Calculations on a free pair of neutral cobalt and ruthenium atoms (lowest electronic state found, relative to the separate atoms) with scalar-relativistic CCSD(T) (remark: not checked against measurements; less sure, as one determinant describes the pair poorly) yield a two-body interaction energy at 0.9 Å separation of 177.4 eV, a two-body interaction energy at 1 Å separation of 105.1 eV, a two-body interaction energy at 1.4 Å separation of 11.45 eV, a two-body interaction energy at 1.6 Å separation of 2.635 eV, a two-body interaction energy at 1.8 Å separation of -0.820 eV and a two-body interaction energy at 2 Å separation of -1.943 eV.
With DFT (r2SCAN), we obtain for a C vacancy near the interface of SiO2 on 4H-SiC(11-20) (0.8 Å into the 4H-SiC from interface 2, at a site bonded to 1 O + 3 Si) (remark: one site in one model; the defect moves or rebonds away from this site; includes a wider rearrangement of the stack; the same calculation in HSE06 missed its lab check) a position of the +2/0 charge transition level relative to the valence-band maximum of 4H-SiC of 1.77 eV.
With scalar-relativistic r2SCAN, we obtain for a free pair of neutral magnesium and lead atoms (lowest electronic state found, spin-unrestricted) an expectation value of the total spin-squared operator S² at r = 1.2 Å of 2.01, an expectation value of the total spin-squared operator S² at r = 1.3 Å of 2.03, an expectation value of the total spin-squared operator S² at r = 1.4 Å of 2.04, an expectation value of the total spin-squared operator S² at r = 1.5 Å of 2.05, an expectation value of the total spin-squared operator S² at r = 1.6 Å of 2.06 and an expectation value of the total spin-squared operator S² at r = 1.8 Å of 2.09.
Calculations on w-AlN:Lu with Lu at 8.33% of cation sites ((0001) film at -3% biaxial strain, one quasi-random Al44Lu4N48 cell, uniform polarization reversal through the layered hexagonal structure) with HSE06 on r2SCAN+rVV10 geometries yield a calculated band gap Eg (at the transition state) of 4.21 eV.